DFT results

Calculations on the (11-20) surface of Cd2HgS2Se (space group P3m1) (8.5 Å film) with HSE06@PBE yield a calculated bandgap of 1.97 eV.
With PBE0@PBE, we obtain for GaB2Al3N6 (space group P31m) a calculated bandgap of 5.97 eV.
With HSE06, we obtain for ordered Ba$_{0.75}$Sr$_{0.25}$S (space group Pm$\bar{3}$m) a calculated bandgap of 3.17 eV.
With HSE06@PBE, we obtain for ordered Sn$_{0.5}$Ge$_{0.5}$O$_2$ (space group I4$_1$md) a calculated bandgap of 2.85 eV.